Calculated properties

gaseous IrFCl3⁻, triplet, anion of: trichlorofluoroiridium | ωB97X-D3(BJ) | Hirshfeld charge on Ir 0.22 e | Hirshfeld charge on F -0.32 e | per-atom Cl Hirshfeld charge -0.30 e | Hirshfeld spin density on Ir 1.55 | Hirshfeld spin density on F 0.10 | per-atom Cl Hirshfeld spin population 0.12